DFT results

Q: What does r2SCAN+D3(BJ) give for an atomically thin sheet of MoWS<sub>4</sub> [Cmm2, orthorhombic] (3-layer)?
A: The electron affinity (EA) is 4.23 eV.

Task: estimate the DFT-PBEsol result for Bi-site Zr in BiCa<sub>2</sub>AsO<sub>6</sub> [Cmc2<sub>1</sub>, orthorhombic] (site fraction 1/4).
Answer: M<sub>tot</sub> per cell 1 Bohr magnetons and largest local spin magnetic moment μ<sub>spin</sub> 0.244 Bohr magnetons

Task: estimate the r2SCAN+rVV10 result for the (110) surface of Ni<sub>2</sub>Ge<sub>3</sub>O<sub>8</sub> [C2/m, monoclinic] (4.9 Å thin film).
Answer: electron affinity (EA) 4.85 eV

Task: estimate the DFT-PBEsol result for YCaSeS [R3m, rhombohedral] (remark: without LO-TO splitting).
Answer: top zone-centre optical mode 281 1/cm